Calculated properties

[BEEF-vdW] Ga1 Sn2 Zr5 in I4/mcm, no. 140, (101) face, t_film = 12.2 Å: calculated bandgap energy = 0.00 eV
[DD-PBE0] Ga2BAs2Sb in Imm2: calculated bandgap energy = 1.05 eV
[DFT (PBEsol)] Al1 Ga1 Mg1 Se2 Te2 in C2, no. 5: calculated bandgap energy = 1.63 eV
[hybrid DFT (HSE06)] Ba2 O4 V1 in I4/mmm, no. 139, (001) face, t_film = 6.6 Å: calculated bandgap energy = 1.90 eV
[DFT (r2SCAN)] Ir3 Mo1 in P63/mmc, no. 194, (10-10) face, t_film = 14.2 Å: calculated bandgap energy = 0.00 eV
[DFT (r2SCAN)] Pt2 Sn1 Y2 in P4/mbm, no. 127, (100) face, t_film = 7.6 Å: calculated bandgap energy = 0.00 eV
[HSE12] Ag2SO3 in P21/c, (001) surface, 9.4 Å film: calculated bandgap energy = 4.21 eV; vs experiment: bulk Ag2SO3 (P21/c): optical gap 3.31 eV (powder, UV-vis diffuse reflectance)
[mTASK] ScZrBi, (001) film, about 8 Å thick (on the ordered crystal's own axes), with Hf for the outermost Sc: calculated bandgap energy = 0.00 eV
[hybrid DFT (HSE06)] Br1 Eu2 P1 in R-3m, no. 166, (11-20) face, t_film = 4.2 Å: calculated bandgap energy = 1.57 eV
[hybrid DFT (HSE06)] Al1 As1 Ga1 N1 in P2221, no. 17, (110) face, t_film = 3.6 Å: calculated bandgap energy = 3.07 eV
[GW (G₀W₀@r²SCAN)] Li2TlCl3, (010) film, about 8 Å thick (on the ordered crystal's own axes): calculated bandgap energy = 6.25 eV
[hybrid DFT (HSE06)] Sc6FeCoAg4 in Amm2: calculated bandgap energy = 0.00 eV